Calculated properties

HSE gives TaCu3 (space group Pm-3m) (on the lattice of VCu3) a calculated bandgap energy of 0.00 eV.
PET-OMat-S (machine-learned potential) gives CrCo$_{2}$Zn (space group Fm$\bar{3}$m) (remark: without LO-TO splitting) a maximum zone-center phonon frequency (no LO-TO splitting) of 255 cm-1.
HSE gives HfMoN (space group P4/nmm) an atomic volume of 13.0 Å^3/atom.
HSE predicts that Ta$_{8}$NiSi$_{3}$ (space group P422) has a frequency of the lowest Γ-point optical mode (negative values denote imaginary frequencies) of 104.6 cm-1.